With rVV10, we obtain for a neutral Se vacancy (site 1 of 6) in PdZrMoSe6 [Cm] (27-atom cell, from the pure elements) a formation energy of 1.18 eV.
With DFT (PBEsol), we obtain for a neutral phosphorus-site vacancy (VP) (site 1 of 6) in In2GaP3 [Cm] (36-atom supercell, referenced to the pure elements) (remark: doubtful) a formation energy of 2.71 eV.
With vdW-DF2, we obtain for a neutral carbon interstitial (C_i) in YRhNiB2C [I-4m2] (30-atom supercell, referenced to the pure elements) (remark: doubtful: it includes the strain energy of another functional's geometry) a formation energy of 3.13 eV.
With MS1, we obtain for a neutral lanthanum-site vacancy (VLa) (site 1 of 2) in LaPtAs [P6_3/mmc] (36-atom supercell, referenced to the pure elements) (remark: doubtful: it includes the strain energy of another functional's geometry) a formation energy of 4.87 eV.
Calculations on a neutral Hg-on-Cd antisite in CdHgSeTe [R3m] (28-atom cell, from the pure elements) with PET-MAD-S 1.6 (machine-learned potential) yield a formation energy of 0.81 eV.
Calculations on a neutral magnesium antisite on the calcium site (MgCa) (4-fold site) in Ca4MgAg [P4/mmm] (24-atom supercell, referenced to the pure elements) with DFT-LDA (remark: doubtful: it includes the strain energy of another functional's geometry) yield a formation energy of 0.31 eV.
Calculations on a neutral palladium-site vacancy (VPd) (site 2 of 3) in Sr2Pd4GeBi3 [P-4m2] (30-atom supercell, referenced to the pure elements) with MACE-MPA-0 (machine-learned potential) yield a formation energy of 0.66 eV.
Calculations on a neutral zirconium-site vacancy (VZr) (next to 5 Se and 1 Te) in a sheet of Zr2Se3Te (24-atom supercell, referenced to the pure elements) with PET-OMat-S (machine-learned potential) yield a formation energy of 5.19 eV.
Calculations on a neutral selenium-site vacancy (VSe) in Pb7S5Se2 [I4/mmm] (28-atom supercell, referenced to the pure elements) with r2SCAN meta-GGA (remark: doubtful: it includes the strain energy of another functional's geometry) yield a formation energy of 2.13 eV.
Calculations on a neutral titanium-site vacancy (VTi) (site 2 of 2) in Ti5TaIr2 [P-4m2] (32-atom supercell, referenced to the pure elements) with optB86b-vdW (remark: doubtful: it includes the strain energy of another functional's geometry) yield a formation energy of 2.73 eV.
With r2SCAN meta-GGA, we obtain for a neutral sulfur-site vacancy (VS) in Cd3ZnSSe3 [Pm] (32-atom supercell, referenced to the pure elements) a formation energy of 3.01 eV.
Calculations on a neutral copper interstitial (Cu_i) in Pb4Sn2Se3Te3 [P1] (24-atom supercell, referenced to the pure elements) with HSE06 hybrid DFT (remark: doubtful: it includes the strain energy of another functional's geometry) yield a formation energy of 0.99 eV.